[r2SCAN+D3(BJ)] MgLa2Te4 in R-3m: directional harmonic mean hole mass ⟨1/mh*⟩⁻¹ = 0.812 m_e, Hill shear modulus = 12.56 GPa, E_Hill = 32.57 GPa, elastic constant C11 = 55.90 GPa, elastic constant C12 = 19.96 GPa
[DFT (r2SCAN)] NbVMo4 in P21/m: atomic volume = 15.6 Å³/atom
[rMS-RPBEl] CoNbO3 in R-3 (remark: not the ground state; doubtful: it includes the strain energy of another functional's geometry): formation energy per atom = -1.71 eV atom⁻¹
[PET-OMat-S (machine-learned potential)] FePtSi in P63/mmc (remark: doubtful: the cell is unstable against strain in DFT): elastic constant C11 = 179.5 GPa, elastic constant C12 = 262.0 GPa, elastic constant C13 = 96.34 GPa, elastic constant C33 = 204.8 GPa, elastic constant C44 = 24.15 GPa
[DFT (r2SCAN)] Ga4NP2As in P3m1, P3m1 order with 20% unlike pairs: atomic volume = 18.6 Å³/atom
[DFT (PBEsol)] lithium orthoarsenate (Li3AsO4) in P-43n, (001)-plane biaxial strain: +3%: atomic volume = 10.7 Å³/atom
[MACE-MPA-0 (machine-learned potential)] CsKPdSe2 in Imm2 (remark: without LO-TO splitting): ω_max(Γ) = 212 cm⁻¹
[DFT (PBEsol)] ZnFeO2 in Pmmm: magnetization M = 0.00 μB per atom
[DFT (r2SCAN)] Ti12Cu3Ni in I4/mmm, -1% strain applied along the [110] axis: lattice parameter a = 5.766 Å, c lattice constant = 14.94 Å, D_calc = 5.510 g/cm^3, avg. NN distance rNN = 2.702 Å, smallest first-neighbour distance of nickel = 2.639 Å, longest Ni–neighbour distance in the first coordination sphere = 2.883 Å
[DFT (r2SCAN)] elpasolite cesium sodium scandium chloride: atomic volume = 29.0 Å³/atom
[DFT (PBEsol)] Ag3Cu4 in I4/mmm: formation energy per atom = 0.05 eV atom⁻¹
[PET-OMat-S (machine-learned potential)] MoFe2Ge in Ama2: atomic volume = 13.2 Å³/atom